First-principles data

1T-platinum ditelluride, substitutional aluminum on the platinum site, 1 out of 9 | r²SCAN-L | density of states within about 0.4 eV of the Fermi level: 0.327 states/eV per atom
intermetallic TaNbNi (Fmmm, no. 69) | rev-vdW-DF2 | density of states within about 0.4 eV of the Fermi level: 1.005 states/eV per atom